Simulation summary

[r²SCAN] La3Co3Sn [P63/m]: formation energy = -0.20 eV atom⁻¹
[r²SCAN] Pd2Zn5 [C2/c]: formation energy = -0.38 eV atom⁻¹
[r²SCAN] MgPH [C2]: formation energy = -0.45 eV atom⁻¹
[r²SCAN] Y2Cu2Sn [Immm]: formation energy = -0.47 eV atom⁻¹
[r2SCAN+rVV10] PtAuBi4 [P2_1/c]: formation energy = -0.13 eV atom⁻¹
[r²SCAN] La3Ga4Cl [I4/mcm]: formation energy = -1.15 eV atom⁻¹
[r²SCAN] Y3HfZr2N6 [C2/m]: formation energy = -1.98 eV atom⁻¹
[r²SCAN] Hf2NiPdCu2Al2 [P-4m2]: formation energy = -0.56 eV atom⁻¹
[r²SCAN] V15Ru [Pm-3m]: formation energy = -0.10 eV atom⁻¹
[r²SCAN] BaPd3Rh4O12 [Im-3]: formation energy = -1.02 eV atom⁻¹
[r²SCAN] Rh5GaAl2 [Pbam]: formation energy = -0.74 eV atom⁻¹
[r2SCAN+U] CaTbMo2O8 [I-4]: formation energy = -2.77 eV atom⁻¹